Calculated properties

Compound, Space group, System, Theory, d_Na–Ga (4 nearest Ga) [Å], k_stretch(Na–Ga) for the 4 nearest Ga atoms [eV/Å²], d_Na–As (6 nearest As) [Å], k_stretch(Na–As) for the 6 nearest As atoms [eV/Å²]
zinc-blende GaAs, F-43m, "interstitial Na, charge +1", HSE06, 2.63, 3.1, 2.86, 1.6